DFT results

Compound, Symmetry, System, Theory, Remark, Result
α-cristobalite SiO2(101) with 4.9 single silanols per nm², -, "surface O atom (bonded to H and Si, and to Al of the adsorbate; 0.1 Å above the adsorbate-free surface's top heavy atom) beside intact adsorbed AlCl, coverage 0.61 per nm²", r²SCAN on r²SCAN+rVV10 geometries, "at best metastable, as a reacted form is lower", "Bader charge of O (ground state) -1.57 e; Bader charge of O (with the core hole, counting its charge) -1.11 e"
"B-doped Si3Ge (P-4m2, 1.5×10²¹ cm⁻³, 4.17% of Si sites substituted)", -, "ordered alloy, periodic array of neutral dopants, site beside 4 Si, at the undoped r2SCAN lattice, site symmetry -42m, no spin-orbit coupling", TASK on r²SCAN geometries, "not checked against measurements; another form is close in energy, and other methods may prefer it", shift of the valence band edge on doping (aligned at the host's cores) 0.159 eV; spectral weight kept by the valence band edge 99 %; share of the valence band edge on B 3.6 %; shift of the conduction band edge on doping (aligned at the host's cores) 0.051 eV; spectral weight kept by the conduction band edge 99 %; share of the conduction band edge on B 0.0 %
the bcc Mo(110) / about 14 Å of melt-quenched MoO2 / bcc Mo(110) junction, -, "the lowest in energy of 3 small samples, listed from the bottom up, close-packed rows parallel", r²SCAN, a learned potential made the glass, mean Bader charge of the interlayer's O atoms -1.13 e; mean Bader charge of the interlayer's Mo atoms 1.76 e
interstitial Mo in borosilicate glass at 4 B : 15 Si, -, "+1 charge state, average over supercells", DD-PBE0 on r²SCAN geometries, not checked against measurements; the glass is a bond-switching model, barrier to migrate 10 Å from its lowest site 0.59 eV
Ru(0001): cyclo[C(CH2)CHCHCHCH]* → cyclo[C(CH)CHCHCHCH]* + H*, -, -, optB88-vdW//rev-vdW-DF2, the same calculation in rev-vdW-DF2 missed its lab check, activation barrier from the adsorbed reactant 0.84 eV; energy of the transition state relative to the gas-phase reactant -2.77 eV
Ir(111) with one fcc-bound O atom per four top-layer Ir atoms (2×2 periodicity), -, "surface Ir atom (bonded to 9 Ir, and to C and Mo of the adsorbate; 1.0 Å below the adsorbate-free surface's top heavy atom; one of 3 alike) beside reacted Mo(CO)6 (split into C5MoO5 (on Ir and O) and CO (on Ir)), coverage = 0.98/nm2", r²SCAN ΔSCF on r²SCAN+rVV10 geometries, "its lab check passed, but had no case like this; other products may be lower", "core-level Ir 4f7/2 binding energy (from the Fermi level, calibrated to one measured line) 60.69 eV; core-level Ir 4f7/2 binding-energy shift (relative to the substrate's own line) -0.12 eV; initial-state part of the Ir 4f7/2 shift (relative to the substrate's own line) -0.33 eV; final-state (screening) part of the Ir 4f7/2 shift (relative to the substrate's own line) 0.21 eV"
initially bare α-Al2O3(0001) with 7.3 × 10¹⁴ O atoms/cm² each replaced by 2 Cl, -, 1.37 nm² supercell, HSE06//r²SCAN+rVV10, "a rebuilt layer, which a real surface needn't reach", shift of the vacuum level from the unmodified surface (against the potential deep in the slab) 3.85 eV
reaction (SiCl3)2O(g) + e⁻ → SiCl3OSiCl2⁻(g) + Cl(g), -, parent molecule: hexachlorodisiloxane, ωB97M-V//ωB97X-D3(BJ), not checked against measurements, thermochemical threshold energy at 0 K 1.72 eV
"Pca2₁ HfO2 with 6.25% La on cation sites, compensated by vacancies on 1.56% of O sites", -, "(111) film, -3% biaxial strain, Hf30La2O63 SQS cell, single domain, axis 1 = long axis, axis 3 ∥ P (fluorite reference)", r²SCAN, not checked against measurements, piezoelectric constant e33 -1.60 C/m²; piezoelectric constant e31 -1.30 C/m²; piezoelectric constant e32 -1.69 C/m²; piezoelectric constant e15 -0.10 C/m²; piezoelectric constant e24 0.75 C/m²
"iridium cluster containing 3 atoms, supported on titanium(0001)", -, "lowest-energy structure found, unreacted with the surface", PBEsol, the same calculation in r2SCAN+rVV10 missed its lab check; includes a change of the slab's own moment; the program warned about an electronic state; the slab's magnetism may be an artefact, binding energy per atom against isolated adatoms (positive if bound) -0.08 eV; energy to detach one atom as an isolated adatom -0.01 eV; energy per atom relative to the bulk metal -0.78 eV; binding energy per atom against free atoms (positive if bound) 9.16 eV
clean (110) surface of molybdenum, -, "band of the symmetric Mo-N stretch of NH2 bonded to two Mo (mixed with the skeletal bend at Mo bonded to 10 Mo and N; one mode per cell) at the reacting site after the step NH3 → NH2* + H* (NH3 dissociates at a bond to H), 1.1 nm² surface cell", PBEsol, not checked against measurements; the product may have lower forms, "infrared intensity (per cell, field normal to the surface) 0.5 km/mol"
Si-terminated fluorite CoSi2(111) with one adsorbed S atom per cell, -, "cut with its top layer 0.77 Å above the next (Co) layer, 147 Å² surface cell", r²SCAN + Boltzmann transport, this method missed its lab check on pure metals, "diffuseness 1 - p of electron scattering (share of drift momentum lost, 0 if specular) 0.571; added resistivity times thickness per surface of a thick film 10.78 μΩ cm nm; diffuse-scattering cross-section per defect 37.8 Å²; rise in resistivity times thickness over the clean surface's, scaled to one defect per nm² 7.14 μΩ cm nm"
gas-phase reaction SiMe(NMe2)3 + HF → SiMeF(NMe2)2 + HNMe2, -, -, ωB97M-V//PBE0-D3(BJ), not checked against measurements, reaction enthalpy at 298 K -92.8 kJ/mol; Gibbs energy of reaction at 298 K and 1 bar -104 kJ/mol; Gibbs energy of reaction at 500 K and 1 bar -112 kJ/mol; Gibbs energy of reaction at 700 K and 1 bar -120 kJ/mol
elemental silicon, No. 227, "PKA on the Si sublattice, primary knock-on atom with 4 bonds to Si, given 27.1 eV of kinetic energy along [-0.04 -0.73 1], 35° from head-on with a bonded neighbor, aimed 0.6 Å wide of the Si atom 3.8 Å ahead, one 144-atom simulation at 0 K", r²SCAN molecular dynamics, -, kinetic energy of the struck atom (at 37.71 fs) 3.77 eV; kinetic energy of the struck atom (at 54.8 fs) 2.04 eV; kinetic energy of the struck atom (at 84.35 fs) 1.07 eV
β-Si3N4(0001) with 6.0 NH2 and 6.0 NH per nm², -, "surface N atom (bonded to 2 H and Si, and to Hf of the adsorbate; 0.1 Å above the adsorbate-free surface's top heavy atom; one of 3 alike) beside the adsorbed product of the step Hf-N-H* + Ti(NMe2)4 → Hf-N-Ti(NMe2)3* + HNMe2 (earlier: HfCl4 binds at N-H and loses Cl as HCl, then NH3 replaces the grafted group's Cl with NH2, releasing HCl (three times)), coverage 0.67 per nm²", r²SCAN ΔSCF on r²SCAN+rVV10 geometries, "its lab check passed, but had no case like this; the product may have lower forms", "core-level N 1s binding energy (from the vacuum level of the adsorbate-free surface, calibrated to one measured line) 402.20 eV; core-level N 1s binding-energy shift (relative to the substrate's own line) 1.78 eV; initial-state part of the N 1s shift (relative to the substrate's own line) 1.06 eV; final-state (screening) part of the N 1s shift (relative to the substrate's own line) 0.72 eV"
hafnium(III) nitride, No. 225, glide on (111) with slip vector 1/2[1-10], LDA on r²SCAN geometries, not checked against measurements, unstable stacking fault energy (relaxed only along the normal) 2408 mJ/m²
dysprosium sesquioxide, No. 206, "interstitial copper atom, chemical potentials referenced to the elemental phases", rev-vdW-DF2 with HSE06 band edges, a lower state may be missing; the guest's 4f shell is frozen; not checked against measurements, formation energy with Fermi level in mid gap 2.16 eV; most stable charge with Fermi level in mid gap 1 e
interstitial F in non-crystalline Ga-Zn oxide of metal ratio Ga:Zn = 1:5, -, "site-averaged, Fermi level at the conduction band minimum (n-type limit), ½F2 reference", HISS, a learned potential made the glass; not checked against measurements, formation energy (charge -1) -4.12 eV
gaseous Ru(CO)(PMe3), -, name: carbonyl(trimethylphosphine)ruthenium, PBE0-D3(BJ)//ωB97X-D3(BJ), a ground state's spin is unsure, electronic energy of the triplet relative to the singlet 0.11 eV
aluminium nitride, No. 186, "hexagonal wurtzite, stretched by the same strain along both axes in (0001), thickness unconstrained", PBEsol, not checked against measurements; the crystal gives way abruptly, ideal biaxial strength (first peak of the true stress) 21.3 GPa; engineering biaxial strain at the peak stress 7 %
"the first intermediate in the aqueous cleavage of the Zn-O bond of Zn(OH)(H2O)2-OSn(OH)3 (a cluster model of an oxide of In, Ga, Zn or Sn, such as IGZO or ITO) by oxalic acid", -, "3 further explicit waters, etchant at 1 mol/L, a path on which the metal first binds the new group; at this point: with the bond whole and a new group other than water on the metal", ωB97M-V/SMD//B3LYP-D4, -, Zn-O Wiberg bond order (bond to the leaving group) 0.15; intrinsic atomic orbital charge on the central Zn 1.57 e; intrinsic atomic orbital charge on the leaving O -0.97 e
the gas-phase dissociative electron attachment e⁻ + Rh(EtCp)(cod) → Rh(EtCp)⁻ + cod, -, "cod: 1,5-cyclooctadiene", B2GP-PLYP-D3(BJ)//ωB97X-D3(BJ), not checked against measurements, thermochemical threshold energy at 0 K 3.66 eV
wurtzite GaN with Ca on 8.33% of the cation sites and Ta on 4.17% of the cation sites, -, "stress-free, one quasi-random Ga42Ca4Ta2N48 cell", r²SCAN+rVV10, -, volume per cation site 23.73 Å³; c/a ratio 1.611; mean internal parameter u 0.3791
As_2O≡Ga• near Al2O3 on cation-terminated In0.5Ga0.5As(001), -, "0.5 Å into the In0.5Ga0.5As from interface 2, the lower cation-terminated (001) face of In0.5Ga0.5As against Al2O3, total charge 0, reaction: among the atoms of Ga• + HF, a step that breaks In-As, In-F, Al-O and O-H and forms Ga-F, In-H and Al-F", r²SCAN, one path at one site in one model; a more direct path may be much lower; not checked against measurements, energy of the transition state relative to the neutral dangling bond alone and HF in the gas 0.08 eV
gaseous TeO3, -, name: tellurium trioxide, ωB97M-V//ωB97X-D3(BJ), not checked against measurements; spin-contaminated, anion vertical detachment energy 4.58 eV
amorphous InGaZnO4 of low density (4.75 g/cm³), -, "O atom (bonded to 2 In and 1 Ga; 2.83 Å from the defect) at an O vacancy holding one H (charge +1; as H on metal; the missing O was bonded to 2 Ga and 1 Zn; nearest metals Ga at 1.7 Å, Ga at 1.9 Å, Zn at 2.3 Å, Ga at 3.6 Å and In at 3.8 Å)", r²SCAN, "not checked against measurements; a learned potential made the glass; without the cell's charged background, about 0.2 eV higher per unit of positive charge; with the core hole its sign may differ", initial-state O 1s binding-energy shift (relative to its element's mean in the defect-free film) 0.23 eV; initial-state O 1s binding-energy shift (relative to the same atom without the defect) 0.37 eV
oxygen vacancy near the SiO2/Si(110) interface, -, "5.5 Å into the amorphous SiO2 from interface 2, site bonded to 2 Si, E_F at the VBM of Si, vs. O2 molecules", r²SCAN, one site in one model; not checked against measurements, formation energy (charge +1) 7.94 eV; formation energy (charge 0) 6.15 eV
TaC, Fm-3m, "randomly placed O atoms on C sites, 5.8 per 100 lattice sites, or 12% of the C sites", LDA on PBEsol geometries, -, density of states at the Fermi level 0.33 states/(eV atom)
aluminium, No. 225, "decohesion at a (111) layer of yttrium atoms substituting for aluminum, 3.63 Y atoms/nm² (1 per 4 primitive surface cells), charge-neutral supercell, cleaved between atomic layers 2.30 Å apart", r²SCAN, this method missed its lab check, "change in the relaxed work of separation per Y atom (its segregation energy from the crystal to the new surface, negative if it embrittles) -0.48 eV; relative change in the relaxed work of separation (from the pure crystal's) -14.9 %"
wurtzite GaN with Mg on 4.17% of the cation sites and Hf on 4.17% of the cation sites, -, "stress-free, one quasi-random Ga44Mg2Hf2N48 cell", HSE06, not checked against measurements, static permittivity perpendicular to c (at fixed strain) 9.40; static permittivity along c (at fixed strain) 10.67
"(111) facet of Y2O3 in the bixbyite structure, hydroxylated to 3.1 bridging OH per nm²", -, "adsorbed product of the step O-H* + HfCl4 → O-HfCl3* + HCl, coverage = 0.52/nm2", r²SCAN on r²SCAN+rVV10 geometries, the product may have lower forms, shift of the vacuum level by the adsorbate (relative to the adsorbate-free surface) 1.07 eV
aqueous Si(GeH3)(SiH3)2-H, -, before any attack on the bond shown by the dash, ωB97M-V/SMD//B3LYP-D4, -, Si-H Wiberg bond order (bond to the leaving group) 0.96; intrinsic atomic orbital charge on the central Si 0.04 e; intrinsic atomic orbital charge on the leaving H -0.10 e; HOMO energy -9.611 eV; LUMO energy (may be a diffuse state) 1.115 eV